Calculated properties

compound	space group	method	n(K 3p) per atom summed over filled states	VBM-referenced center of mass of the occupied K 3p partial DOS [eV]	n(Cr 3d) per atom summed over filled states	VBM-referenced center of mass of the occupied Cr 3d partial DOS [eV]	n(Br 4p) per atom summed over filled states	VBM-referenced center of mass of the occupied Br 4p partial DOS [eV]
K3CrBr6	P21/c	r²SCAN+U+rVV10	6.0	-11.83	4.5	-1.92	5.6	-1.15